Simulation summary

Calculations on an O(Hf)2 dangling-bond defect near the a-HfO2/ML-MoS2 interface (distance from interface 1 into the amorphous HfO2: 1.2 Å) with HSE06+D3(BJ) (remark: one site in one model; this method missed its lab check) yield an isotropic O-17 hyperfine coupling of the atom with the most spin (charge state 0) of -42.8 MHz.
With HSE06, we obtain for an O vacancy with added NH near the interface of amorphous Al2O3 on amorphous InGaZnO4 (6.4 Å into the amorphous InGaZnO4 from interface 1) (remark: one site in one model; the passivant doesn't stay bonded at the defect; this method missed its lab check) an isotropic O-17 hyperfine coupling of the atom with the most spin (charge state +3) of -46.2 MHz.
Calculations on interstitial O near the interface of amorphous HfO2 on amorphous In3GaZn2O8 (2.8 Å into the amorphous HfO2 from interface 1, bonded to 3 Hf + 1 O at charge +2, bonded to 3 Hf at charge -2) with HSE06 (remark: one site in one model; the defect moves or rebonds away from this site; a charge may be bound only by the small cell; this method missed its lab check) yield an isotropic O-17 hyperfine coupling of the atom with the most spin (charge state +1) of -36.4 MHz.
With HSE06, we obtain for V_Zn + H near the interface of an amorphous Al2O3 film on amorphous InGaZn4O7 (distance from interface 1 into the amorphous InGaZn4O7: 2.4 Å) (remark: one site in one model; this method missed its lab check) an isotropic O-17 hyperfine coupling of the atom with the most spin (charge state 0) of -54.4 MHz.